Calculated properties

PBEsol gives the (0001) face of TiCu3 (P63/mmc, No. 194) (d_slab = 8.3 Å) a work function of 4.55 eV. PBEsol gives the (0001) face of Pu2TaRh9 (P-3m1, No. 164) (d_slab = 13.6 Å) a work function of 4.05 eV.